First-principles data

Within PBE, In2GaPAs2 (Immm) (at 4 GPa) is found to have a near-Fermi-level density of states (DOS, window half-width ≈ 0.2 eV) of 0.503 states/eV per atom.
Within LDA, CoAuRuAl (Pmmm) (at 9 GPa) is found to have a magnetic moment per atom of 0.47 μB per atom.
Within PET-MAD-S 1.6 (machine-learned potential), SiGe2N4 (R3m, rhombohedral) is found to have a cell volume per atom of 9.3 Å^3/atom.
Sr2OI2 (Ibam) (+1% biaxial strain in the (100) plane) was studied in PBE, where its energy difference ΔE with respect to the unstrained lattice equals 0.695 meV atom⁻¹ and its ⟨σ∥⟩ (tension positive) equals 0.334 GPa.
CdCo4O5 (Cm) was studied in PBEsol, where its E_form equals -0.72 eV atom⁻¹.
ordered Hf0.5Zr0.25Ti0.25O2 (Pm, monoclinic) (ε_[010] = -1.6%, uniaxial) was studied in PBEsol, where its cell volume per atom equals 10.9 Å^3/atom.
Within TPSS, RuNiAl2 (I4/mmm) is found to have a near-Fermi-level density of states (DOS, window half-width ≈ 0.4 eV) of 0.358 states/eV per atom and a relative energy vs. Cmmm ordering of 25.65 meV atom⁻¹.
the Mn-Fe-Pd-Ni compound MnFePdNi9 (Amm2, orthorhombic) was studied in r2SCAN, where its magnetic moment per atom equals 1.09 μB per atom.